DFT results

MACE-MPA-0 (machine-learned potential) run on chromium titanium aluminium carbide (TiCr2AlC2) in P6_3/mmc, no. 194 finished: enthalpy of formation = -0.5 eV/atom
DFT (PBEsol) run on Pt7Ge3Si in P-6m2, no. 187 (remark: doubtful: it relaxed to a cell whose proportions differ from the given one's by over 8%) finished: enthalpy of formation = -0.3 eV/atom
DFT (PBEsol) run on Ga2Al3PAs4 in Imm2, no. 44 finished: enthalpy of formation = -0.4 eV/atom
SCAN run on BaSrTl2I6 in R3, no. 146 finished: enthalpy of formation = -1.6 eV/atom
RPA@r2SCAN run on La2YAlO6 in I4/m, no. 87 finished: enthalpy of formation = -3.6 eV/atom
RPA@r2SCAN run on TiB12 in Fm-3m, no. 225 finished: enthalpy of formation = -0.1 eV/atom
r2SCAN+D3(BJ)-ATM run on Y3ScO6 in R3 finished: enthalpy of formation = -3.9 eV/atom
DFT-LDA run on SrPdAs2O6 in R3m finished: enthalpy of formation = -1.5 eV/atom